DFT results

At the HSE06 with spin-orbit coupling level, Li2MoO3(TeO3) (space group P21/c) (on the r2SCAN structure) shows a computed bandgap of 4.23 eV.
According to HSE06, chalcocyanite (CuSO4) has a computed bandgap of 3.77 eV.